{"formula": "Ga4Al2AsSb5", "sg": "C2", "xc": "PBEsol", "hole mass (harmonic mean over directions) [m_e]": 0.078}
{"formula": "monoclinic SrS6", "sg": "C2/c, monoclinic", "xc": "LDA", "hole mass (harmonic mean over directions) [m_e]": 0.397}
{"formula": "TlAsP2Se6", "sg": "P21", "xc": "PBEsol", "hole mass (harmonic mean over directions) [m_e]": 0.825}
{"formula": "triclinic ordered Pb2SnMgTe3.5S0.5", "sg": "P1, triclinic", "xc": "r²SCAN", "hole mass (harmonic mean over directions) [m_e]": 0.195, "energy of mixing from Pb2SnMgTe4 and Pb2SnMgS4 in the C2/m structure [meV/atom]": 9.475}
{"formula": "monoclinic Mg4W3TeO16", "sg": "C2, monoclinic", "xc": "BEEF-vdW", "remark": "doubtful", "hole mass (harmonic mean over directions) [m_e]": 5.149}
{"formula": "InGaWO6", "sg": "P-421m", "xc": "vdW-DF-cx", "hole mass (harmonic mean over directions) [m_e]": 1.884}
{"formula": "Bi4SnSiO10", "sg": "Cm", "xc": "r²SCAN", "hole mass (harmonic mean over directions) [m_e]": 1.492, "median energy of the optical transitions [eV]": 7.221}
{"formula": "monoclinic WSTe", "sg": "Pm, monoclinic", "xc": "optB88-vdW", "hole mass (harmonic mean over directions) [m_e]": 1.279}
{"formula": "triclinic ordered Al0.5Ga1.5SeSTe", "sg": "P1, triclinic", "xc": "r²SCAN", "remark": "doubtful", "hole mass (harmonic mean over directions) [m_e]": 1.766}
{"formula": "aluminium nitride", "xc": "r²SCAN", "hole mass (harmonic mean over directions) [m_e]": 0.705, "median energy of the optical transitions [eV]": 9.785}
{"formula": "orthorhombic K2SBr3Cl3", "sg": "Fmm2, orthorhombic", "xc": "PBEsol", "remark": "doubtful", "hole mass (harmonic mean over directions) [m_e]": 0.967}
{"formula": "trigonal BaCa2MgSi2O8", "sg": "P-3, trigonal", "xc": "TASK", "remark": "doubtful", "hole mass (harmonic mean over directions) [m_e]": 3.723}
{"formula": "orthorhombic Cs4CuAg3O4", "sg": "Fmm2, orthorhombic", "xc": "PBEsol", "remark": "doubtful", "hole mass (harmonic mean over directions) [m_e]": 3.153}
{"formula": "trigonal aluminium selenide", "sg": "P3m1, trigonal", "xc": "rVV10", "hole mass (harmonic mean over directions) [m_e]": 0.614}
{"formula": "orthorhombic BiSF", "sg": "Pnma, orthorhombic", "xc": "HISS+SOC", "remark": "doubtful", "hole mass (harmonic mean over directions) [m_e]": 0.628}
{"formula": "rhombohedral ordered Rb2Se0.5Te0.5", "sg": "R-3m, rhombohedral", "xc": "TM", "remark": "doubtful", "hole mass (harmonic mean over directions) [m_e]": 2.599}
{"formula": "Pb3CdS4", "sg": "Imm2", "xc": "r²SCAN", "hole mass (harmonic mean over directions) [m_e]": 0.275}
{"formula": "CoPS", "sg": "Pmn21", "xc": "r²SCAN+rVV10", "hole mass (harmonic mean over directions) [m_e]": 0.373}
{"formula": "trigonal RbLiSnCl6", "sg": "P312, trigonal", "xc": "PBEsol", "remark": "doubtful", "hole mass (harmonic mean over directions) [m_e]": 5.478}
{"formula": "LiCuAl2Se4", "sg": "I-42m", "xc": "SCAN+rVV10", "remark": "doubtful", "hole mass (harmonic mean over directions) [m_e]": 0.745}
{"formula": "tetragonal Hf2Ni2GaBi", "sg": "I-42d, tetragonal", "xc": "PBEsol", "hole mass (harmonic mean over directions) [m_e]": 0.543}
{"formula": "monoclinic Na3AgAu2C6", "sg": "C2/m, monoclinic", "xc": "PBEsol", "hole mass (harmonic mean over directions) [m_e]": 0.828, "shear modulus (Hill average) [GPa]": 23.62, "Young's modulus (Hill average) [GPa]": 60.82, "highest zone-centre vibration of the computed cell [cm⁻¹]": 1992, "energy of mixing from NaAgC2 and NaAuC2 in the P4/mmm structure [meV/atom]": -1.705, "Poisson's ratio (Hill average)": 0.287}
{"formula": "rhombohedral strontium fluorotitanate", "sg": "R-3m, rhombohedral", "xc": "SOGGA", "remark": "doubtful", "hole mass (harmonic mean over directions) [m_e]": 2.921}
{"formula": "Zr2SSe3", "sg": "Pmn21", "xc": "r²SCAN+D3(BJ)", "hole mass (harmonic mean over directions) [m_e]": 0.314}
{"formula": "orthorhombic Cu2SiSeTe2", "sg": "Cmc2_1, orthorhombic", "xc": "SCAN", "hole mass (harmonic mean over directions) [m_e]": 0.512}
{"formula": "Pd2SnPbF12", "sg": "R-3m", "xc": "PBEsol", "hole mass (harmonic mean over directions) [m_e]": 2.719}
{"formula": "rhombohedral ZnAlPS", "sg": "R3m, rhombohedral", "xc": "mTASK", "hole mass (harmonic mean over directions) [m_e]": 0.427}
{"formula": "trigonal LiLuTe2", "sg": "P-3m1, trigonal", "xc": "r²SCAN", "hole mass (harmonic mean over directions) [m_e]": 0.315}
{"formula": "monoclinic Mg6STe5", "sg": "C2/m, monoclinic", "xc": "GLLB-SC", "remark": "doubtful", "hole mass (harmonic mean over directions) [m_e]": 0.575}
{"formula": "monoclinic ordered Mg0.5Zn0.25Cd0.25S", "sg": "Cm, monoclinic", "xc": "HSE06", "hole mass (harmonic mean over directions) [m_e]": 0.614}
{"formula": "monoclinic Ag2GeS3", "sg": "Cc, monoclinic", "xc": "PBEsol", "remark": "doubtful: the gap is so narrow that the bands may be inverted", "hole mass (harmonic mean over directions) [m_e]": 0.226}
{"formula": "monoclinic Sr2CaIn2As4", "sg": "C2/m, monoclinic", "xc": "MS1", "hole mass (harmonic mean over directions) [m_e]": 0.251}